Calculated properties

- Nb$_7$Fe$_6$ in R$\bar{3}$m: GGA-PBE (remark: doubtful: it includes the strain energy of another functional's geometry) E$_f$ -0.07 eV atom⁻¹
- In$_2$AsSb in R3m: r²SCAN E$_f$ -0.29 eV atom⁻¹
- In2GaAl3P6 in Cm: MACE-MPA-0 (machine-learned potential) E$_f$ -0.45 eV atom⁻¹
- wurtzite SiGe in P63mc: AM05 E$_f$ 0.04 eV atom⁻¹
- Sr$_3$As$_4$ in Fdd2: GGA-PBEsol E$_f$ -0.96 eV atom⁻¹
- KLaRuO$_4$ in I4mm: GGA-PBE E$_f$ -1.90 eV atom⁻¹
- Mo2Pt3 in P-3m1: GGA-PBEsol E$_f$ 0.07 eV atom⁻¹
- Hf$_3$Al$_3$C$_5$ in P6$_3$/mmc: r²SCAN E$_f$ -0.76 eV atom⁻¹
- RuGe$_2$ in Cmce: r²SCAN E$_f$ -0.06 eV atom⁻¹
- NbSiC2 in P3m1: PET-OMat-S (machine-learned potential) E$_f$ 0.06 eV atom⁻¹
- SnMoSe$_4$ in P2/m: SCAN (remark: doubtful: it includes the strain energy of another functional's geometry) E$_f$ -0.30 eV atom⁻¹
- MgCd$_3$S$_2$Se$_2$ in P3m1: revPBE E$_f$ -0.79 eV atom⁻¹
- Ag$_2$SrTa$_2$Te$_7$ in I4/mmm: GGA-PBE E$_f$ -0.23 eV atom⁻¹
- InAlAsN in Pmm2: SCAN (remark: doubtful: it includes the strain energy of another functional's geometry) E$_f$ -0.36 eV atom⁻¹
- In$_2$PSb in P$\bar{4}$m2: DFT-LDA (remark: doubtful: it includes the strain energy of another functional's geometry) E$_f$ -0.07 eV atom⁻¹
- Ta2ZrCN2 in Cm: PW91 (remark: doubtful: it includes the strain energy of another functional's geometry) E$_f$ -0.96 eV atom⁻¹
- Mg2AuGe in F-43m: GGA-PBE E$_f$ -0.12 eV atom⁻¹
- ThCoAl$_4$ in Cmcm: AM05 (remark: doubtful: it includes the strain energy of another functional's geometry) E$_f$ -0.49 eV atom⁻¹
- Cs1 F6 Rb2 Sc1 in I4/m, no. 87: MS2 (remark: doubtful: it includes the strain energy of another functional's geometry) E$_f$ -3.22 eV atom⁻¹
- SrZnRuO$_4$ in I4mm: optB86b-vdW (remark: doubtful: it includes the strain energy of another functional's geometry) E$_f$ -1.60 eV atom⁻¹
- PbZnO$_2$ in P4/nmm: rev-vdW-DF2 E$_f$ -1.20 eV atom⁻¹
- tungsten trisulphide in P$\bar{4}$2$_1$m: rVV10 (remark: doubtful: it includes the strain energy of another functional's geometry) E$_f$ -0.34 eV atom⁻¹
- Na$_2$NiO$_2$ in I4/mmm: GGA-PBEsol (remark: not the ground state) E$_f$ -1.14 eV atom⁻¹
- NaLiTaNbO$_6$ in R3: MACE-MPA-0+D3(BJ) (machine-learned potential) E$_f$ -2.75 eV atom⁻¹